* an O vacancy near the interface of SiO2 on the polar faces of 4H-SiC (model 4), 3.3 Å into the amorphous SiO2 from interface 1, the Si face, (0001), of 4H-SiC against SiO2, total charge 0, reaction: Si-Si + a free H atom → Si• + H-Si, or a bridge of H: HISS + transition-state theory with a kT/h prefactor (remark: one path at one site in one model; may include a change elsewhere in the stack; not checked against measurements) log10 of the ZPE-corrected reverse rate constant in s⁻¹ at 125 °C -16.3, log10 of the ZPE-corrected reverse rate constant in s⁻¹ at 400 °C -4.1
* Ge_2O≡Ge dangling bond near the Ge(001)/GeO2 interface, 0.9 Å into the Ge from interface 1, total charge 0, reaction: Ge-H + NH3 → Ge-NH2 + H2: r2SCAN + transition-state theory with a kT/h prefactor (remark: one path at one site in one model; the bonds that change differ from those named; an end point may not be fully relaxed; may include a change elsewhere in the stack; more than one step, with one saddle converged; not checked against measurements) log10 of the ZPE-corrected reverse rate constant in s⁻¹ at 125 °C -11.2, log10 of the ZPE-corrected reverse rate constant in s⁻¹ at 400 °C -1.1